Relaxed structures from a DFT study of the reaction O-In(NMe2)2* + H2O → O-In(NMe2)(OH)* + HNMe2 (co-reactant's ligand exchange; following O-H* + In(NMe2)3 → O-In(NMe2)2* + HNMe2; the grafted In is bonded to one O and one OH of the surface) on hydroxylated wurtzite ZnO(0001), with 5.6 bridging OH per nm²

They can include metastable forms and reference structures, such as a clean host or a free molecule. Learned potentials proposed many of the starting structures, and made any amorphous part.

A slab (C4H25InN2O55Zn48), relaxed in r2SCAN+rVV10 with the first 54 atoms held:
135
Lattice="11.174 0 0 -5.587 9.677 0 0 0 30" pbc="T T F"
H 0.863 1.576 6
H 6.45 1.576 6
H 0.863 4.802 6
H 6.45 4.802 6
H 0.863 8.027 6
H 6.45 8.027 6
O 0.86 1.577 6.964
O 6.447 1.577 6.964
O 3.672 3.197 6.997
O 9.259 3.197 6.997
O 0.86 4.803 6.964
O 6.447 4.803 6.964
O -1.915 6.423 6.997
O 3.672 6.423 6.997
O 0.86 8.028 6.964
O 6.447 8.029 6.964
O -1.915 9.648 6.997
O 3.672 9.648 6.997
Zn 4.475 1.585 7.592
Zn 10.062 1.585 7.592
Zn 1.898 3.19 7.626
Zn 7.486 3.19 7.626
Zn -1.112 4.81 7.592
Zn 4.475 4.81 7.592
Zn -3.688 6.416 7.626
Zn 1.898 6.416 7.626
Zn -1.112 8.036 7.592
Zn 4.475 8.036 7.592
Zn -3.688 9.642 7.626
Zn 1.898 9.642 7.626
O 4.606 1.587 9.586
O 10.193 1.587 9.586
O 1.752 3.179 9.559
O 7.339 3.179 9.559
O -0.981 4.812 9.586
O 4.606 4.812 9.586
O 1.752 6.405 9.559
O 7.339 6.405 9.559
O -0.981 8.038 9.586
O 4.606 8.038 9.586
O -3.836 9.63 9.559
O 1.752 9.63 9.559
Zn 3.638 3.2 10.166
Zn 9.225 3.2 10.166
Zn -1.949 6.425 10.166
Zn 3.638 6.425 10.166
Zn -1.949 9.651 10.166
Zn 3.638 9.651 10.166
Zn 0.864 1.565 10.272
Zn 6.451 1.565 10.272
Zn 0.864 4.791 10.272
Zn 6.451 4.79 10.272
Zn 0.864 8.016 10.272
Zn 6.451 8.016 10.272
O 3.591 3.147 12.135
O 9.164 3.164 12.106
O -1.971 6.43 12.132
O 3.62 6.418 12.139
O -1.995 9.589 12.138
O 3.586 9.596 12.136
O 0.878 1.629 12.223
O 6.44 1.605 12.24
O 0.909 4.834 12.216
O 6.475 4.821 12.215
O 0.882 8.037 12.236
O 6.45 8.039 12.236
Zn -1.022 4.783 12.62
Zn 4.528 1.526 12.736
Zn 10.13 1.552 12.661
Zn 4.557 4.777 12.67
Zn -1.009 8.015 12.807
Zn 4.56 8.015 12.8
Zn 1.793 3.237 12.946
Zn 7.376 3.22 12.921
Zn 1.816 6.439 12.937
Zn 7.39 6.43 12.908
Zn -3.818 9.672 12.892
Zn 1.77 9.665 12.914
O -1.028 4.652 14.516
O 10.089 1.467 14.576
O 4.543 4.663 14.583
O 4.469 1.386 14.682
O -0.954 7.949 14.759
O 4.569 7.97 14.767
O 1.692 0.09 14.868
O 7.318 0.08 14.915
O 7.387 3.27 14.93
O 1.871 6.442 14.939
O 7.423 6.422 14.899
O 1.79 3.311 14.982
Zn 9.301 3.11 15.338
Zn 0.687 1.726 15.373
Zn 6.278 1.703 15.408
Zn 3.707 3.082 15.356
Zn -1.846 6.248 15.353
Zn 3.782 6.287 15.413
Zn -2.007 9.491 15.43
Zn 3.641 9.586 15.359
Zn 0.661 4.947 15.49
Zn 6.293 4.857 15.509
Zn 6.433 8.056 15.481
Zn 0.861 8.061 15.562
O 5.206 2.907 16.743
O -0.57 2.648 16.818
O -0.626 5.742 16.845
O 5.154 5.904 16.874
O 9.869 0.145 17.258
H 10.126 1.098 17.344
O -2.118 8.866 17.297
H -0.383 3.396 17.399
O -4.794 8.408 17.395
H 5.146 9.259 17.406
H 4.87 5.2 17.467
H -3.077 8.74 17.512
H 5.042 2.582 17.633
N 0.969 8.252 17.586
H 7.53 0.468 17.724
H 6.07 7.554 17.734
H 5.74 0.499 17.761
H 1.974 6.415 17.806
H 3.052 7.833 17.813
In -0.91 7.316 18.125
C 2.076 7.453 18.136
C 1.044 9.63 18.082
H 2.071 7.463 19.234
H 1.075 9.659 19.18
H -0.92 4.937 19.998
N -1.446 6.97 20.075
H -2.658 5.207 20.222
H -3.473 7.582 20.414
H -2.273 8.882 20.353
C -1.655 5.593 20.473
C -2.433 7.849 20.669
H -1.537 5.491 21.562
H -2.353 7.818 21.766

A slab (C4H25InN2O55Zn48), relaxed in r2SCAN+rVV10 with the first 54 atoms held:
135
Lattice="11.174 0 0 -5.587 9.677 0 0 0 30" pbc="T T F"
H 0.863 1.576 6
H 6.45 1.576 6
H 0.863 4.802 6
H 6.45 4.802 6
H 0.863 8.027 6
H 6.45 8.027 6
O 0.86 1.577 6.964
O 6.447 1.577 6.964
O 3.672 3.197 6.997
O 9.259 3.197 6.997
O 0.86 4.803 6.964
O 6.447 4.803 6.964
O -1.915 6.423 6.997
O 3.672 6.423 6.997
O 0.86 8.028 6.964
O 6.447 8.029 6.964
O -1.915 9.648 6.997
O 3.672 9.648 6.997
Zn 4.475 1.585 7.592
Zn 10.062 1.585 7.592
Zn 1.898 3.19 7.626
Zn 7.486 3.19 7.626
Zn -1.112 4.81 7.592
Zn 4.475 4.81 7.592
Zn -3.688 6.416 7.626
Zn 1.898 6.416 7.626
Zn -1.112 8.036 7.592
Zn 4.475 8.036 7.592
Zn -3.688 9.642 7.626
Zn 1.898 9.642 7.626
O 4.606 1.587 9.586
O 10.193 1.587 9.586
O 1.752 3.179 9.559
O 7.339 3.179 9.559
O -0.981 4.812 9.586
O 4.606 4.812 9.586
O 1.752 6.405 9.559
O 7.339 6.405 9.559
O -0.981 8.038 9.586
O 4.606 8.038 9.586
O -3.836 9.63 9.559
O 1.752 9.63 9.559
Zn 3.638 3.2 10.166
Zn 9.225 3.2 10.166
Zn -1.949 6.425 10.166
Zn 3.638 6.425 10.166
Zn -1.949 9.651 10.166
Zn 3.638 9.651 10.166
Zn 0.864 1.565 10.272
Zn 6.451 1.565 10.272
Zn 0.864 4.791 10.272
Zn 6.451 4.79 10.272
Zn 0.864 8.016 10.272
Zn 6.451 8.016 10.272
O 3.595 3.154 12.121
O 9.164 3.232 12.111
O -1.973 6.472 12.111
O -1.973 9.586 12.129
O 0.862 1.589 12.21
O 6.489 1.594 12.236
O 0.916 4.788 12.225
O 6.45 4.796 12.217
O 3.603 6.428 12.164
O 6.402 8.022 12.224
O 3.597 9.631 12.157
O 0.902 8.02 12.26
Zn -1.017 4.84 12.642
Zn 4.563 1.541 12.668
Zn 10.117 1.609 12.66
Zn 4.536 4.782 12.696
Zn 7.386 6.419 12.842
Zn -0.992 8.015 12.833
Zn 4.526 8.032 12.834
Zn -3.81 9.635 12.827
Zn 1.801 3.168 12.935
Zn 7.383 3.219 12.945
Zn 1.794 6.394 12.976
Zn 1.785 9.653 12.955
O -1.02 4.941 14.535
O 4.548 1.425 14.586
O 10.061 1.723 14.574
O 4.494 4.664 14.616
O 7.37 6.433 14.8
O -0.924 8.013 14.793
O 4.497 8.056 14.839
O -3.867 9.645 14.792
O 1.807 3.085 14.949
O 7.38 0.071 14.978
O 7.384 3.298 14.972
O 1.816 6.31 15.001
Zn -1.972 9.574 15.319
Zn 9.309 0.113 15.399
Zn 0.67 1.532 15.406
Zn 6.301 1.696 15.438
Zn 3.73 3.04 15.381
Zn -1.844 3.362 15.371
Zn 6.298 4.893 15.445
Zn 6.394 7.996 15.389
Zn 0.703 4.683 15.457
Zn 3.751 6.297 15.452
Zn -1.926 6.408 15.467
Zn 0.895 8.021 15.578
O -0.469 3.684 16.818
O 5.149 5.786 16.83
O 10.67 0.636 16.89
O 5.019 2.495 16.858
H -0.865 4.459 17.285
O -1.653 6.123 17.312
O -1.995 9.457 17.309
H -0.748 1.401 17.429
H 5.552 6.423 17.433
O -4.574 8.362 17.405
H -5.208 9.152 17.436
H 5.279 3.198 17.465
H -3.687 8.771 17.513
H 3.889 0.641 17.642
N 1.005 8.079 17.592
H 6.489 0.507 17.791
H 1.435 6.016 17.794
H 2.873 7.062 17.807
H 2.557 9.527 17.815
C 1.822 6.983 18.129
C 1.517 9.344 18.129
In -1.064 7.738 18.303
H 1.824 6.987 19.227
H 1.508 9.339 19.227
H 4.825 0.562 20.038
N -1.082 8.177 20.317
H 3.194 0.174 20.621
C -1.33 9.558 20.679
H -1.632 6.234 20.9
C -1.812 7.273 21.185
H -2.904 7.438 21.18
H 4.58 0.063 21.714
H -1.476 7.395 22.225

A slab (C4H25InN2O55Zn48), relaxed in r2SCAN+rVV10 with the first 54 atoms held:
135
Lattice="11.174 0 0 -5.587 9.677 0 0 0 30" pbc="T T F"
H 0.863 1.576 6
H 6.45 1.576 6
H 0.863 4.802 6
H 6.45 4.802 6
H 0.863 8.027 6
H 6.45 8.027 6
O 0.86 1.577 6.964
O 6.447 1.577 6.964
O 3.672 3.197 6.997
O 9.259 3.197 6.997
O 0.86 4.803 6.964
O 6.447 4.803 6.964
O -1.915 6.423 6.997
O 3.672 6.423 6.997
O 0.86 8.028 6.964
O 6.447 8.029 6.964
O -1.915 9.648 6.997
O 3.672 9.648 6.997
Zn 4.475 1.585 7.592
Zn 10.062 1.585 7.592
Zn 1.898 3.19 7.626
Zn 7.486 3.19 7.626
Zn -1.112 4.81 7.592
Zn 4.475 4.81 7.592
Zn -3.688 6.416 7.626
Zn 1.898 6.416 7.626
Zn -1.112 8.036 7.592
Zn 4.475 8.036 7.592
Zn -3.688 9.642 7.626
Zn 1.898 9.642 7.626
O 4.606 1.587 9.586
O 10.193 1.587 9.586
O 1.752 3.179 9.559
O 7.339 3.179 9.559
O -0.981 4.812 9.586
O 4.606 4.812 9.586
O 1.752 6.405 9.559
O 7.339 6.405 9.559
O -0.981 8.038 9.586
O 4.606 8.038 9.586
O -3.836 9.63 9.559
O 1.752 9.63 9.559
Zn 3.638 3.2 10.166
Zn 9.225 3.2 10.166
Zn -1.949 6.425 10.166
Zn 3.638 6.425 10.166
Zn -1.949 9.651 10.166
Zn 3.638 9.651 10.166
Zn 0.864 1.565 10.272
Zn 6.451 1.565 10.272
Zn 0.864 4.791 10.272
Zn 6.451 4.79 10.272
Zn 0.864 8.016 10.272
Zn 6.451 8.016 10.272
O 3.594 3.153 12.121
O 9.165 3.232 12.11
O -1.973 6.472 12.111
O -1.973 9.587 12.128
O 0.862 1.589 12.21
O 6.488 1.594 12.236
O 0.917 4.789 12.225
O 6.45 4.797 12.216
O 3.602 6.429 12.164
O 6.402 8.024 12.224
O 3.597 9.631 12.156
O 0.902 8.02 12.259
Zn -1.017 4.841 12.641
Zn 4.562 1.541 12.672
Zn 10.117 1.609 12.66
Zn 4.536 4.782 12.695
Zn 7.385 6.419 12.841
Zn -0.992 8.015 12.833
Zn 4.525 8.032 12.833
Zn -3.809 9.636 12.829
Zn 1.8 3.168 12.936
Zn 7.383 3.219 12.944
Zn 1.793 6.394 12.98
Zn 1.784 9.654 12.954
O -1.018 4.94 14.533
O 4.547 1.423 14.59
O 10.063 1.723 14.573
O 4.493 4.665 14.614
O 7.368 6.433 14.799
O -0.925 8.013 14.792
O 4.497 8.056 14.838
O -3.865 9.647 14.794
O 7.38 0.073 14.976
O 1.806 3.086 14.95
O 7.386 3.3 14.97
O 1.814 6.314 15.007
Zn -1.971 9.573 15.328
Zn 9.31 0.113 15.399
Zn 0.67 1.533 15.41
Zn 6.302 1.699 15.437
Zn 3.73 3.041 15.381
Zn -1.843 3.363 15.371
Zn 6.297 4.893 15.446
Zn 6.396 7.999 15.386
Zn 0.702 4.684 15.46
Zn 3.752 6.297 15.454
Zn -1.926 6.407 15.463
Zn 0.892 8.027 15.579
O -0.469 3.684 16.818
O 5.147 5.781 16.832
O 10.67 0.637 16.89
O 5.025 2.507 16.854
H -0.868 4.462 17.28
O -1.653 6.113 17.306
O -1.993 9.424 17.316
H -0.749 1.402 17.43
H 5.552 6.421 17.43
O -4.593 8.342 17.404
H -5.213 9.14 17.442
H 5.284 3.213 17.457
H -3.701 8.729 17.546
N 1.005 8.111 17.598
H 3.861 0.608 17.671
H 6.411 0.535 17.791
H 1.513 6.067 17.805
H 2.911 7.167 17.797
H 2.504 9.623 17.755
C 1.868 7.049 18.131
C 1.484 9.399 18.108
In -1.064 7.717 18.314
H 1.887 7.057 19.229
H 1.521 9.406 19.205
H 4.676 0.475 20.173
N -1.443 8.122 20.285
H -1.904 6.128 20.749
C -0.943 9.331 20.895
C -1.517 7.029 21.231
H 0.069 9.227 21.329
H -0.545 6.776 21.691
H -1.604 9.648 21.716
H -2.201 7.282 22.055

A slab (C4H23InN2O54Zn48), relaxed in r2SCAN+rVV10 with the first 54 atoms held:
132
Lattice="11.174 0 0 -5.587 9.677 0 0 0 30" pbc="T T F"
H 0.863 1.576 6
H 6.45 1.576 6
H 0.863 4.802 6
H 6.45 4.802 6
H 0.863 8.027 6
H 6.45 8.027 6
O 0.86 1.577 6.964
O 6.447 1.577 6.964
O 3.672 3.197 6.997
O 9.259 3.197 6.997
O 0.86 4.803 6.964
O 6.447 4.803 6.964
O -1.915 6.423 6.997
O 3.672 6.423 6.997
O 0.86 8.028 6.964
O 6.447 8.029 6.964
O -1.915 9.648 6.997
O 3.672 9.648 6.997
Zn 4.475 1.585 7.592
Zn 10.062 1.585 7.592
Zn 1.898 3.19 7.626
Zn 7.486 3.19 7.626
Zn -1.112 4.81 7.592
Zn 4.475 4.81 7.592
Zn -3.688 6.416 7.626
Zn 1.898 6.416 7.626
Zn -1.112 8.036 7.592
Zn 4.475 8.036 7.592
Zn -3.688 9.642 7.626
Zn 1.898 9.642 7.626
O 4.606 1.587 9.586
O 10.193 1.587 9.586
O 1.752 3.179 9.559
O 7.339 3.179 9.559
O -0.981 4.812 9.586
O 4.606 4.812 9.586
O 1.752 6.405 9.559
O 7.339 6.405 9.559
O -0.981 8.038 9.586
O 4.606 8.038 9.586
O -3.836 9.63 9.559
O 1.752 9.63 9.559
Zn 3.638 3.2 10.166
Zn 9.225 3.2 10.166
Zn -1.949 6.425 10.166
Zn 3.638 6.425 10.166
Zn -1.949 9.651 10.166
Zn 3.638 9.651 10.166
Zn 0.864 1.565 10.272
Zn 6.451 1.565 10.272
Zn 0.864 4.791 10.272
Zn 6.451 4.79 10.272
Zn 0.864 8.016 10.272
Zn 6.451 8.016 10.272
O 3.608 3.159 12.141
O 9.199 3.22 12.111
O 3.578 6.409 12.14
O -1.994 6.474 12.118
O -1.966 9.604 12.141
O 3.589 9.669 12.142
O 0.872 1.566 12.223
O 6.478 1.602 12.242
O 0.911 4.774 12.226
O 6.454 4.808 12.211
O 6.416 8.01 12.203
O 0.889 8.023 12.259
Zn -1.026 4.851 12.649
Zn 4.563 1.543 12.717
Zn 10.136 1.611 12.712
Zn 4.552 4.796 12.7
Zn 4.524 8.034 12.714
Zn -1.01 8.013 12.84
Zn 1.8 3.156 12.931
Zn 7.407 3.237 12.911
Zn 7.37 6.422 12.909
Zn -3.806 9.599 12.852
Zn 1.782 9.655 12.937
Zn 1.775 6.392 12.959
O -1.012 4.959 14.539
O 4.507 4.755 14.633
O 4.57 1.465 14.669
O 10.115 1.699 14.652
O 4.424 8.058 14.651
O -0.95 8.022 14.801
O -3.852 9.546 14.812
O 7.47 3.32 14.898
O 7.314 6.446 14.855
O 7.377 0.074 14.966
O 1.826 3.062 14.96
O 1.775 6.323 14.991
Zn 9.314 0.06 15.334
Zn 3.752 3.113 15.341
Zn 3.705 6.381 15.347
Zn 0.731 1.461 15.42
Zn 6.383 1.753 15.371
Zn -1.798 3.367 15.395
Zn -1.978 9.583 15.354
Zn 0.712 4.681 15.453
Zn -1.976 6.406 15.462
Zn 6.228 7.995 15.524
Zn 6.288 4.858 15.557
Zn 0.863 8.037 15.559
O 10.939 0.069 16.671
O 5.381 3.113 16.653
O 5.293 6.413 16.679
O -0.408 3.709 16.821
H -0.83 4.469 17.289
O -1.715 6.087 17.315
O -1.931 9.512 17.334
H 10.824 0.222 17.614
H 5.312 3.009 17.607
H 5.237 6.407 17.638
N 0.914 8.133 17.579
H 6.26 0.545 17.73
H 7.958 0.006 17.757
H 2.852 0.159 17.751
H 1.455 6.105 17.816
H 2.832 7.233 17.818
C 1.786 7.096 18.141
C 1.348 9.437 18.086
In -1.154 7.728 18.278
H 1.777 7.117 19.239
H 1.341 9.459 19.184
H 4.51 0.525 20.061
N -1.192 8.119 20.305
C -1.526 9.461 20.727
H -1.543 6.119 20.844
H -2.615 9.661 20.76
C -1.785 7.129 21.18
H -2.886 7.202 21.248
H -1.145 9.652 21.741
H -1.399 7.242 22.204

A slab (C4H23InN2O54Zn48), relaxed in r2SCAN+rVV10 with the first 54 atoms held:
132
Lattice="11.174 0 0 -5.587 9.677 0 0 0 30" pbc="T T F"
H 0.863 1.576 6
H 6.45 1.576 6
H 0.863 4.802 6
H 6.45 4.802 6
H 0.863 8.027 6
H 6.45 8.027 6
O 0.86 1.577 6.964
O 6.447 1.577 6.964
O 3.672 3.197 6.997
O 9.259 3.197 6.997
O 0.86 4.803 6.964
O 6.447 4.803 6.964
O -1.915 6.423 6.997
O 3.672 6.423 6.997
O 0.86 8.028 6.964
O 6.447 8.029 6.964
O -1.915 9.648 6.997
O 3.672 9.648 6.997
Zn 4.475 1.585 7.592
Zn 10.062 1.585 7.592
Zn 1.898 3.19 7.626
Zn 7.486 3.19 7.626
Zn -1.112 4.81 7.592
Zn 4.475 4.81 7.592
Zn -3.688 6.416 7.626
Zn 1.898 6.416 7.626
Zn -1.112 8.036 7.592
Zn 4.475 8.036 7.592
Zn -3.688 9.642 7.626
Zn 1.898 9.642 7.626
O 4.606 1.587 9.586
O 10.193 1.587 9.586
O 1.752 3.179 9.559
O 7.339 3.179 9.559
O -0.981 4.812 9.586
O 4.606 4.812 9.586
O 1.752 6.405 9.559
O 7.339 6.405 9.559
O -0.981 8.038 9.586
O 4.606 8.038 9.586
O -3.836 9.63 9.559
O 1.752 9.63 9.559
Zn 3.638 3.2 10.166
Zn 9.225 3.2 10.166
Zn -1.949 6.425 10.166
Zn 3.638 6.425 10.166
Zn -1.949 9.651 10.166
Zn 3.638 9.651 10.166
Zn 0.864 1.565 10.272
Zn 6.451 1.565 10.272
Zn 0.864 4.791 10.272
Zn 6.451 4.79 10.272
Zn 0.864 8.016 10.272
Zn 6.451 8.016 10.272
O 3.589 3.156 12.123
O 9.181 3.211 12.128
O 3.585 6.392 12.142
O -1.989 6.472 12.117
O -1.948 9.59 12.117
O 0.851 1.589 12.22
O 6.497 1.607 12.235
O 0.898 4.779 12.228
O 6.462 4.811 12.227
O 6.402 8.025 12.209
O 3.597 9.657 12.159
O 0.908 8.021 12.254
Zn 4.571 1.55 12.668
Zn 10.124 1.609 12.743
Zn -1.033 4.843 12.66
Zn 4.547 4.772 12.703
Zn 4.507 8.013 12.739
Zn -0.989 8.01 12.828
Zn -3.788 9.632 12.784
Zn 1.797 3.167 12.944
Zn 7.379 6.442 12.883
Zn 1.778 9.657 12.948
Zn 7.394 3.23 12.951
Zn 1.782 6.385 12.966
O 4.577 1.447 14.58
O 4.519 4.656 14.628
O -1.062 4.947 14.553
O 10.095 1.679 14.699
O 4.423 7.978 14.701
O -3.792 9.618 14.73
O -0.91 8.004 14.778
O 7.316 6.532 14.851
O 7.379 0.069 14.975
O 1.807 3.076 14.966
O 7.407 3.324 14.983
O 1.791 6.291 14.984
Zn -1.932 9.578 15.325
Zn 9.306 0.013 15.351
Zn 0.748 1.467 15.413
Zn 6.326 1.714 15.43
Zn 3.74 3.036 15.387
Zn -1.827 3.357 15.435
Zn 6.319 4.932 15.443
Zn 3.717 6.275 15.413
Zn 6.282 8.114 15.365
Zn 0.686 4.686 15.463
Zn -1.951 6.436 15.483
Zn 0.891 8.011 15.575
O 5.426 9.64 16.613
O 5.139 5.864 16.802
O 5.064 2.516 16.86
O -0.456 3.766 16.851
H -0.867 4.528 17.319
O -1.752 6.244 17.346
O -1.823 9.642 17.28
H 4.178 0.814 17.51
H 5.327 3.21 17.474
H 11.039 0.035 17.572
H 5.422 6.365 17.571
N 1.013 8.051 17.581
H 6.652 0.479 17.778
H 1.269 5.962 17.802
H 2.789 6.885 17.823
H 2.667 9.384 17.791
C 1.731 6.897 18.133
C 1.617 9.272 18.113
In -1.103 7.884 18.275
H 1.715 6.91 19.231
H 1.615 9.269 19.212
H 4.939 0.654 20.038
N -1.017 8.276 20.3
H 3.345 0.309 20.732
C -1.188 9.655 20.707
H -1.586 6.338 20.878
C -1.706 7.375 21.201
H -2.789 7.576 21.287
H 4.802 0.127 21.72
H -1.289 7.458 22.216

A slab (C2H18InNO55Zn48), relaxed in r2SCAN+rVV10 with the first 54 atoms held:
125
Lattice="11.174 0 0 -5.587 9.677 0 0 0 30" pbc="T T F"
H 0.863 1.576 6
H 6.45 1.576 6
H 0.863 4.802 6
H 6.45 4.802 6
H 0.863 8.027 6
H 6.45 8.027 6
O 0.86 1.577 6.964
O 6.447 1.577 6.964
O 3.672 3.197 6.997
O 9.259 3.197 6.997
O 0.86 4.803 6.964
O 6.447 4.803 6.964
O -1.915 6.423 6.997
O 3.672 6.423 6.997
O 0.86 8.028 6.964
O 6.447 8.029 6.964
O -1.915 9.648 6.997
O 3.672 9.648 6.997
Zn 4.475 1.585 7.592
Zn 10.062 1.585 7.592
Zn 1.898 3.19 7.626
Zn 7.486 3.19 7.626
Zn -1.112 4.81 7.592
Zn 4.475 4.81 7.592
Zn -3.688 6.416 7.626
Zn 1.898 6.416 7.626
Zn -1.112 8.036 7.592
Zn 4.475 8.036 7.592
Zn -3.688 9.642 7.626
Zn 1.898 9.642 7.626
O 4.606 1.587 9.586
O 10.193 1.587 9.586
O 1.752 3.179 9.559
O 7.339 3.179 9.559
O -0.981 4.812 9.586
O 4.606 4.812 9.586
O 1.752 6.405 9.559
O 7.339 6.405 9.559
O -0.981 8.038 9.586
O 4.606 8.038 9.586
O -3.836 9.63 9.559
O 1.752 9.63 9.559
Zn 3.638 3.2 10.166
Zn 9.225 3.2 10.166
Zn -1.949 6.425 10.166
Zn 3.638 6.425 10.166
Zn -1.949 9.651 10.166
Zn 3.638 9.651 10.166
Zn 0.864 1.565 10.272
Zn 6.451 1.565 10.272
Zn 0.864 4.791 10.272
Zn 6.451 4.79 10.272
Zn 0.864 8.016 10.272
Zn 6.451 8.016 10.272
O 3.591 3.157 12.144
O 9.183 3.194 12.106
O 3.574 6.398 12.135
O -1.98 6.456 12.133
O -1.989 9.602 12.147
O 3.589 9.642 12.124
O 0.89 1.594 12.217
O 6.448 1.604 12.242
O 0.907 4.787 12.218
O 6.465 4.836 12.217
O 6.442 8.023 12.217
O 0.893 8.021 12.251
Zn -1.015 4.82 12.635
Zn 4.53 1.542 12.734
Zn 10.154 1.583 12.667
Zn 4.551 4.785 12.679
Zn 4.538 8.015 12.692
Zn -1.004 8.025 12.812
Zn 7.386 3.235 12.885
Zn 7.386 6.44 12.94
Zn -3.826 9.639 12.906
Zn 1.783 9.66 12.906
Zn 1.783 3.189 12.991
Zn 1.773 6.387 12.971
O -1.04 4.8 14.531
O 10.112 1.581 14.585
O 4.539 4.732 14.61
O 4.458 7.993 14.624
O 4.522 1.445 14.696
O -0.923 8.025 14.777
O 7.38 0.092 14.918
O 7.423 3.306 14.884
O 7.4 6.469 14.923
O -3.888 9.631 14.875
O 1.809 3.172 14.992
O 1.781 6.346 14.996
Zn 6.341 1.738 15.346
Zn 3.715 3.123 15.346
Zn -1.845 3.214 15.288
Zn 3.71 6.339 15.315
Zn 3.724 9.657 15.3
Zn -1.875 6.356 15.385
Zn -2.011 9.543 15.36
Zn 6.291 4.86 15.537
Zn 0.905 8.059 15.525
Zn 0.668 1.567 15.56
Zn 6.235 8.026 15.551
Zn 0.583 4.792 15.653
O -0.332 3.121 16.676
O 5.344 3.1 16.663
O 5.313 6.36 16.673
O 5.275 9.616 16.691
O -0.742 5.936 16.939
O -1.918 9.117 17.317
H 7.848 0.502 17.565
H 5.27 2.996 17.616
H -0.504 3.387 17.584
H 5.225 6.315 17.629
H 3.229 7.881 17.643
N 1.158 8.357 17.561
H 5.129 9.66 17.64
H 6.076 0.67 17.669
H 2.121 6.497 17.775
H -2.62 9.433 17.893
C 6.929 0.064 17.988
In -0.763 7.533 18.147
C 2.266 7.543 18.061
H 7.004 0.145 19.081
H 2.352 7.592 19.157
O -1.263 7.683 20.09
H -1.391 6.825 20.502

A slab (C2H18InNO55Zn48), relaxed in r2SCAN+rVV10 with the first 54 atoms held:
125
Lattice="11.174 0 0 -5.587 9.677 0 0 0 30" pbc="T T F"
H 0.863 1.576 6
H 6.45 1.576 6
H 0.863 4.802 6
H 6.45 4.802 6
H 0.863 8.027 6
H 6.45 8.027 6
O 0.86 1.577 6.964
O 6.447 1.577 6.964
O 3.672 3.197 6.997
O 9.259 3.197 6.997
O 0.86 4.803 6.964
O 6.447 4.803 6.964
O -1.915 6.423 6.997
O 3.672 6.423 6.997
O 0.86 8.028 6.964
O 6.447 8.029 6.964
O -1.915 9.648 6.997
O 3.672 9.648 6.997
Zn 4.475 1.585 7.592
Zn 10.062 1.585 7.592
Zn 1.898 3.19 7.626
Zn 7.486 3.19 7.626
Zn -1.112 4.81 7.592
Zn 4.475 4.81 7.592
Zn -3.688 6.416 7.626
Zn 1.898 6.416 7.626
Zn -1.112 8.036 7.592
Zn 4.475 8.036 7.592
Zn -3.688 9.642 7.626
Zn 1.898 9.642 7.626
O 4.606 1.587 9.586
O 10.193 1.587 9.586
O 1.752 3.179 9.559
O 7.339 3.179 9.559
O -0.981 4.812 9.586
O 4.606 4.812 9.586
O 1.752 6.405 9.559
O 7.339 6.405 9.559
O -0.981 8.038 9.586
O 4.606 8.038 9.586
O -3.836 9.63 9.559
O 1.752 9.63 9.559
Zn 3.638 3.2 10.166
Zn 9.225 3.2 10.166
Zn -1.949 6.425 10.166
Zn 3.638 6.425 10.166
Zn -1.949 9.651 10.166
Zn 3.638 9.651 10.166
Zn 0.864 1.565 10.272
Zn 6.451 1.565 10.272
Zn 0.864 4.791 10.272
Zn 6.451 4.79 10.272
Zn 0.864 8.016 10.272
Zn 6.451 8.016 10.272
O 3.591 3.157 12.144
O 9.183 3.194 12.106
O 3.575 6.398 12.135
O -1.98 6.456 12.132
O -1.99 9.603 12.147
O 3.589 9.642 12.125
O 0.89 1.593 12.218
O 6.447 1.603 12.243
O 0.908 4.788 12.218
O 6.465 4.836 12.217
O 6.443 8.024 12.217
O 0.894 8.021 12.25
Zn -1.015 4.819 12.634
Zn 4.53 1.542 12.736
Zn 10.154 1.583 12.668
Zn 4.551 4.784 12.68
Zn 4.538 8.015 12.692
Zn -1.004 8.026 12.808
Zn 7.387 3.235 12.885
Zn 7.387 6.439 12.939
Zn -3.826 9.639 12.908
Zn 1.783 9.66 12.908
Zn 1.783 3.189 12.992
Zn 1.774 6.388 12.971
O -1.04 4.799 14.529
O 10.112 1.582 14.586
O 4.539 4.731 14.61
O 4.46 7.994 14.625
O 4.521 1.443 14.698
O -0.921 8.027 14.771
O 7.38 0.091 14.92
O 7.423 3.306 14.883
O 7.401 6.469 14.921
O -3.887 9.631 14.878
O 1.809 3.172 14.993
O 1.782 6.347 14.995
Zn 6.341 1.738 15.346
Zn 3.715 3.123 15.348
Zn -1.845 3.216 15.29
Zn 3.711 6.339 15.314
Zn 3.726 9.657 15.298
Zn -1.873 6.359 15.379
Zn -2.009 9.539 15.363
Zn 6.292 4.86 15.536
Zn 6.235 8.024 15.549
Zn 0.902 8.057 15.527
Zn 0.667 1.57 15.563
Zn 0.582 4.792 15.654
O -0.335 3.124 16.679
O 5.343 3.099 16.663
O 5.316 6.361 16.671
O 5.277 9.618 16.693
O -0.733 5.945 16.926
O -1.929 9.105 17.325
H 7.839 0.509 17.554
H 5.271 3.006 17.617
H -0.505 3.395 17.585
H 5.237 6.314 17.628
H 3.231 7.891 17.626
N 1.158 8.359 17.565
H 5.124 9.671 17.641
H 6.068 0.669 17.68
H 2.132 6.503 17.767
H -2.695 9.349 17.851
C 6.927 0.066 17.988
C 2.275 7.549 18.053
In -0.759 7.516 18.158
H 7.022 0.152 19.081
H 2.372 7.595 19.148
O -1.284 7.44 20.099
H -1.055 8.252 20.56
